aqueous reaction in which H2O2 oxidizes Si(OH)2F-H at its Si–H bond, 3 further explicit waters, etchant at 1 mol/L, multistep oxidation
functional: r²SCAN-D4/SMD//B3LYP-D4
remark: this method missed its lab check; the change with temperature is unreliable
log10 of the per-bond transition state theory rate in s⁻¹ at 80 °C in 1 M etchant: 2.4

threefold-coordinated As with a dangling bond, bonded to one As, one Ga and one In, near the interface of Al2O3 on the As-terminated In0.5Ga0.5As(001) surface, 1.3 Å into the In0.5Ga0.5As from interface 1, the upper As-terminated (001) face of In0.5Ga0.5As against Al2O3, total charge 0, reaction: As-H → bare As + H in a nearby bond
functional: HISS
remark: one path at one site in one model; the bonds that change differ from those named; a higher saddle may be missing; not checked against measurements
activation energy of the forward reaction: 1.34 eV
energy of the transition state relative to the final state: 0.81 eV

alpha-gallium(III) nitride, substitutional Zn impurity at the Ga site, charge -1, no free-carrier scattering, averaged over directions
functional: HSE06 (partly with r²SCAN force constants) + T-matrix and Boltzmann transport
remark: the same calculation in r2SCAN missed its lab check on dopants that give free carriers; the defect's scattering is probably a little low
n_defect for a 10% reduction in κL at 300 K: 3.7e+19 cm⁻³
n_defect for a 50% reduction in κL at 300 K: 7.3e+20 cm⁻³

Al on W's site in a stack of orthorhombic Hf0.5Zr0.5O2 between W(001) electrodes, in the electrode's outer plane at interface 1, at a site bonded to 2 Hf + 8 W, 7.5×10¹³ per cm²
functional: HSE06
remark: one site in one model; a hybrid's energy for a metal is a doubtful reference; not checked against measurements
formation energy at the electrode's Fermi level (against fcc Al and bcc W): -1.13 eV

amorphous 2:2:1 indium-gallium-zinc oxide, O atom (bonded to 4 In; 3.26 Å from the defect) at interstitial H (charge -1; as H on metal; nearest metals In at 1.9 Å, In at 2.0 Å, Ga at 2.6 Å, Ga at 3.1 Å and In at 3.1 Å)
functional: r2SCAN
remark: not checked against measurements; a learned potential made the glass; usually not the lowest form at this charge; without the cell's charged background, about 0.2 eV higher per unit of positive charge; with the core hole its sign may differ
O 1s binding energy shift in the initial-state approximation, relative to the O mean in the pristine film: -0.01 eV
initial-state chemical shift of the O 1s XPS binding energy from the same atom's defect-free value: 0.04 eV

antiparallel SnS2 bilayer at the midpoint of the sliding path from AbC AcB to AbC BaC, at -4% biaxial strain, sites lettered from the bottom, anions in capitals
functional: r²SCAN+rVV10
remark: not checked against measurements
total energy minus that of the AbC AcB-stacked structure: 12.84 meV per unit cell
interlayer separation measured between the facing planes of atoms: 3.240 Å

amorphous 1:3:2 indium-gallium-zinc oxide, In atom (bonded to 6 O at 2.09 to 2.32 Å), defect-free, quenched sample 3
functional: r²SCAN with semicore states
remark: such values missed their lab check, which had only other elements; a learned potential made the glass
indium-115 quadrupolar coupling C_Q: -153 MHz

O vacancy near the amorphous SiO2/amorphous InGaZnO4 interface (model 2), 1.8 Å into the amorphous SiO2 from interface 2, total charge 0, reaction: the O vacancy + H2 → 2 H on its cations
functional: r2SCAN
remark: one path at one site in one model; not checked against measurements
IS energy referenced to the separated reactants, neutral site and gas-phase H2: 0.00 eV
energy at the top of the minimum-energy path relative to the unreacted neutral site and isolated H2: 1.70 eV
EFS relative to neutral site + H2(g): -0.24 eV

gas-phase reaction ZrI3 → ZrI2 + I
functional: r²SCAN+rVV10//PBE0-D3(BJ)
remark: not checked against measurements; a ground state's spin is unsure
298 K enthalpy of reaction: 360.3 kJ/mol

NO at an selenium site in freestanding monolayer 2H-MoSe2
functional: r²SCAN+rVV10
remark: the same atoms are lower as another defect; not checked against measurements
formation energy when neutral (from N2 gas, O2 gas and solid Se): 0.99 eV

Si dangling bond back-bonded to three Si atoms near the HfO2/Si(001) interface, 0.7 Å into the Si from interface 2, the lower (001) face of Si against HfO2, total charge 0, reaction: Si• + H2O → Si-OH + H
functional: r²SCAN + harmonic transition-state theory
remark: one path at one site in one model; the released atom ends up bonded, not free; an end point may not be fully relaxed; more than one step, with one saddle converged; only H's modes are counted, with one too many at the saddle; no tunnelling; not checked against measurements
forward H/D kinetic isotope effect at 125 °C: 1.1
forward H/D kinetic isotope effect at 400 °C: 1.1

β-phase Si3N4(0001) with surface group densities of 6.0 nm⁻² (NH2) and 6.0 nm⁻² (NH), reaction N-Hf(NEtMe)3* + NH3 → N-Hf(NH2)(NEtMe)2* + HNEtMe (co-reactant's ligand exchange; following N-H* + Hf(NEtMe)4 → N-Hf(NEtMe)3* + HNEtMe; the grafted Hf is bonded to one NH and one NH2 of the surface), 1.50 nm² cell
functional: rev-vdW-DF2//r²SCAN+rVV10
remark: r2SCAN+rVV10 missed its lab check on barriers
transition-state energy relative to the adsorbed state: 0.95 eV
transition-state energy relative to the separated reactants: 0.32 eV
barrier for the back reaction of the adsorbed products: 0.26 eV

La/Ta co-doped orthorhombic Pbcn Hf0.5Zr0.5O2 with 3.12% La and 3.12% Ta on the cation sites, stress-free, one quasi-random Hf15Zr15LaTaO64 cell
functional: HSE06 on r²SCAN+rVV10 geometries
remark: not checked against measurements
computed band gap Eg (counting any defect levels): 5.81 eV

hydroxylated monoclinic ZrO2(-111) facet bearing 4.5 bridging OH groups per square nanometer, reaction O-H* + Ru(tmm)(CO)3 → O-Ru(CO)3(tmm·H)* (Ru(tmm)(CO)3 = tricarbonyl(trimethylenemethane)ruthenium) at a full inhibitor layer of butanethiol (bound by BuSH + OH* → C4H9S* + H2O; 3.0 per nm²), 1.33 nm² cell
functional: HSE06-D3(BJ)//r²SCAN+rVV10
remark: not checked against measurements; other bonds change too
reaction energy from the separated reactants to the adsorbed products: 0.04 eV

gaseous BHF⁻, singlet, anion of: fluorohydridoboron
functional: ωB97X-D3(BJ)
vibrational wavenumber in the harmonic approximation (mode 1 out of 3, lowest first): 982 cm^-1
vibrational wavenumber in the harmonic approximation (mode 2 out of 3, lowest first): 1093 cm^-1
vibrational wavenumber in the harmonic approximation (mode 3 out of 3, lowest first): 1973 cm^-1

a-Si2N2O with coverages of 1.7 nm⁻² for NH2, 3.4 nm⁻² for OH and 3.4 nm⁻² for NH, etch step (*NH)2(*O)Si(OH) + HCl(g) → (*NH)(*O)SiCl(OH) + *NH2 (HCl breaking the Si-N back bond), at the Si that starts bonded to O at 1.62, O at 1.66, N at 1.70 and N at 1.73 Å, whose 1.73 Å bond breaks, 1.18 nm² cell
functional: RPBE//r²SCAN+rVV10
remark: r2SCAN+rVV10 missed its lab check on barriers; a higher saddle may lie on the way; a proton is already shared or passed in the adsorbed state; its edge-sharing tetrahedra may be unusually reactive; one patch of a glass that a learned potential made; one site of one small amorphous model; the saddle covers only a later part of the step; the surface is metastable, as it has a lower form
intrinsic activation barrier (referenced to the adsorbed reactants): 0.83 eV